Simulation summary

When CuN2P in I-42d is calculated with strained cells' stresses (r2SCAN), the longitudinal (P-wave) modulus fed into AMSET is 365 GPa.